Simulation summary

Ga2AlAsSe3 (Cm, #8) was studied in the study of doping limits (r2SCAN+rVV10, against HSE06's band edges), where its n-type doping limit below the conduction band minimum equals 0.16 eV and its Fermi-level limit for hole doping, measured upward from the top of the valence band equals 0.09 eV.
LaHSe (P63/mmc, #194) was studied in the study of doping limits (r2SCAN, against HSE06's band edges), where its n-type doping limit below the conduction band minimum equals -0.90 eV, its Fermi-level limit for hole doping, measured upward from the top of the valence band equals 2.14 eV and its higher of the two doping limits, each measured into the gap from its band edge equals 2.14 eV.
cubic potassium hexachlorostannate(IV) (Fm-3m, #225) was studied in the study of doping limits (r2SCAN+rVV10, against HSE06's band edges), where its n-type doping limit below the conduction band minimum equals 0.00 eV, its Fermi-level limit for hole doping, measured upward from the top of the valence band equals 1.49 eV and its higher of the two doping limits, each measured into the gap from its band edge equals 1.49 eV.